Crystal; Space group; Case; Theory; Remark; Result
NH3 on RhAl(110) with mixed Al/Rh termination; -; A = 1.01 nm²; rev-vdW-DF2; -; "electron work function at a surface coverage of 4.0 nm⁻² 2.71 eV; average QTAIM (Bader) charge per adsorbate at 4.0 nm⁻² -0.04 e; electron work function at a surface coverage of 4.9 nm⁻² 2.59 eV; average QTAIM (Bader) charge per adsorbate at 4.9 nm⁻² -0.02 e"
cubic Co (cobalt metal); Fm-3m; unsupported (100) film with a thickness of 1.73 nm, made, 10 monolayers; RPBE on rescaled PBEsol geometries; this method missed its lab check on elements' work functions; electron work function 4.37 eV
Al(111) surface carrying 29.0 adsorbed oxygen atoms per nm², with no termination before adsorption; -; cell area 0.83 nm²; RPBE//r2SCAN+rVV10; "a rebuilt layer, which a real surface needn't reach; r2SCAN+rVV10 missed its lab check on level shifts"; "E_vac − EF 2.81 eV; shift in work function (ΔΦ) caused by the surface modification -1.21 eV"
pseudomorphic Nb/W(110); -; 3-ML overlayer; r2SCAN+rVV10; -; "work function, φ 4.83 eV; nearest-neighbour distance between first-layer atoms and substrate W atoms 2.81 Å; net Bader charge per atom of the first layer 0.25 e; magnitude of the Hirshfeld spin moment per top-layer atom 0.00 μB; surface d-band center vs. EF, top layer 1.02 eV"
cubic Mo (molybdenum); Im-3m; unsupported (100) film with a thickness of 1.73 nm, made, 11 monolayers; PBEsol on rescaled r2SCAN geometries; this method missed its lab check on elements' work functions; electron work function 3.97 eV
initially bare Cu(110), after adsorbing 16.7 S per nm²; -; 0.72 nm² cell; RPBE//r2SCAN+rVV10; "a rebuilt layer, which a real surface needn't reach; r2SCAN+rVV10 missed its lab check on level shifts"; "E_vac − EF 5.08 eV; shift in work function (ΔΦ) caused by the surface modification 0.78 eV"
Ir(111) surface carrying 15.7 adsorbed bromine atoms per nm², with no termination before adsorption; -; cell area 0.76 nm²; RPBE//r2SCAN+rVV10; "a rebuilt layer, which a real surface needn't reach; r2SCAN+rVV10 missed its lab check on level shifts"; "E_vac − EF 6.25 eV; shift in work function (ΔΦ) caused by the surface modification 0.89 eV"
orthorhombic TiSi2 (titanium disilicide); Fddd; unsupported (111) film with a thickness of 0.87 nm, made, slab of 14 atomic planes with two silicon-terminated surfaces, each cut 0.28 Å above the next silicon plane, indexed with a shortest and c longest; DFT-r2SCAN; "this method missed its lab check on elements' work functions; partly reconstructed from the ideal cut"; electron work function 5.03 eV
MoSi2; I4/mmm; free-standing 0.47 nm diameter [110] nanowire, 6 atoms per repeat, as Mo2Si4; DFT-r2SCAN; "this method missed its lab check on elements' work functions; partly reconstructed from the ideal cut; magnetic here, unlike the bulk, perhaps spuriously"; electron work function 4.55 eV
cubic Nb (columbium); Im-3m; freestanding [111]-oriented nanowire, 1.97 nm in diameter,, 48 atoms/cell; RPBE on rescaled r2SCAN geometries; this method missed its lab check on elements' work functions; electron work function 4.10 eV
pseudomorphic Fe/V(100); -; θ = 1 ML; r2SCAN+rVV10; the slab's magnetism may be an artefact; "work function, φ 4.04 eV; nearest-neighbour distance between first-layer atoms and substrate V atoms 2.47 Å; net Bader charge per atom of the first layer -0.45 e; magnitude of the Hirshfeld spin moment per top-layer atom 2.88 μB; surface d-band center vs. EF, top layer -1.58 eV"
atomic fluorine adsorbed as a layer on Si-terminated CoSi2(111); -; A = 1.12 nm²; rev-vdW-DF2; "the surface itself rearranges; may be far too high, as forms that rebuild the surface were set aside"; "electron work function at a surface coverage of 16.1 nm⁻² 7.03 eV; average QTAIM (Bader) charge per adsorbate at 16.1 nm⁻² -0.83 e; electron work function at a surface coverage of 17.0 nm⁻² 7.05 eV; average QTAIM (Bader) charge per adsorbate at 17.0 nm⁻² -0.83 e"
an adlayer of CH3 on Ru(0001); -; 1.02 nm² cell; rev-vdW-DF2; -; "electron work function at a surface coverage of 8.8 nm⁻² 4.29 eV; average QTAIM (Bader) charge per adsorbate at 8.8 nm⁻² -0.28 e; electron work function at a surface coverage of 9.8 nm⁻² 4.33 eV; average QTAIM (Bader) charge per adsorbate at 9.8 nm⁻² -0.27 e; electron work function at a surface coverage of 11.8 nm⁻² 4.28 eV; average QTAIM (Bader) charge per adsorbate at 11.8 nm⁻² -0.26 e"
PtAl; P213; free-standing 1.71 nm thick (100) film, 14 atomic layers, both faces Al/Pt-terminated and cut 0.92 Å above the next Al/Pt layer; RPBE on rescaled r2SCAN geometries; this method missed its lab check on elements' work functions; electron work function 4.33 eV
hexagonal Os (osmium); P63/mmc; freestanding [2-1-10]-oriented nanowire, 0.96 nm in diameter,, 14 atoms/cell; PBEsol on rescaled r2SCAN geometries; this method missed its lab check on elements' work functions; electron work function 5.05 eV
adlayer of iPr-dad on Ni-terminated δ-Ni2Si(100) (axes b < a < c); -; 1.57 nm² cell, iPr-dad: 1,4-diisopropyl-1,4-diazabutadiene; rev-vdW-DF2; the surface itself rearranges; "electron work function at a surface coverage of 1.9 nm⁻² 3.45 eV; average QTAIM (Bader) charge per adsorbate at 1.9 nm⁻² -0.60 e"
TiN(100) from a bare start, with 11.2 N per nm² substituted, each by 2 O; -; cell area 0.71 nm²; RPBE//r2SCAN+rVV10; a rebuilt layer, which a real surface needn't reach; "E_vac − EF 3.54 eV; shift in work function (ΔΦ) caused by the surface modification 0.91 eV"
cubic NiAl (nickel monoaluminide); Pm-3m; unsupported (111) film with a thickness of 1.07 nm, made, 13-atomic-layer slab, Al termination on both surfaces, ordered O overlayer adsorbed on the upper one at a coverage of 7.1 atoms/nm²; DFT-r2SCAN; this method missed its lab check on elements' work functions; WF (avg. of top and bottom faces) 4.04 eV